First-principles data

HoRuGa3 (space group Pm-3m, No. 221); r2SCAN; ħΩ_p 3.6 eV; v_F,rms 0.49 ×10⁶ m/s; sum of the spin-up and spin-down DOS at the Fermi energy 0.35 per eV per atom; λ_e-ph 0.41; transport electron-phonon coupling constant 0.43; phonon energy at which the cumulative transport electron-phonon coupling reaches half its total 14 meV
DyZn12 (space group I4/mmm, No. 139); r2SCAN; ħΩ_p 5.9 eV; v_F,rms 1.08 ×10⁶ m/s; logarithmic average phonon frequency ω_log 13 meV; λ-weighted rms phonon frequency √⟨ω²⟩ 15 meV; electron-phonon coupling constant λ times mean square phonon energy 65 meV²; phonon energy ħω where cumulative λ(ω) reaches λ/2 12 meV
Mn5Si3-type Zr5Si3 (space group P63/mcm, No. 193); r2SCAN; plasma frequency along the a axis 2.4 eV; ħω_p,c 3.4 eV
SrPtAs (space group P63/mmc); PBEsol + SOC; ħΩ_p 4.6 eV; v_F,rms 0.55 ×10⁶ m/s; logarithmic average phonon frequency ω_log 9.8 meV; λ-weighted rms phonon frequency √⟨ω²⟩ 12 meV; electron-phonon coupling constant λ times mean square phonon energy 99 meV²; phonon energy ħω where cumulative λ(ω) reaches λ/2 8.8 meV